Computed values

open-framework Si (Si24) (space group Cmcm, orthorhombic), (010) biaxial strain, ε = +1% / DD-r2SCANH / calculated band gap: 1.1 eV [measured: unstrained Si (Si24, orthorhombic, Cmcm): band gap 1.3 eV (direct, approximate value)]
In₄RhCu (space group I422, tetragonal) / HSE / volume: 20 Å³ per atom